DFT results

## Ta3Te4 (P63/m, no. 176)
rev-vdW-DF2 results
density: 9.72 g/cm³
energy above competing phases: 59 meV/atom
states at Fermi level: 0.47 per eV per atom

## HgGaSi5As3 (P1)
r²SCAN+rVV10 results
density: 4.83 g/cm³
energy above competing phases: 73 meV/atom
cohesive energy: 3.76 eV/atom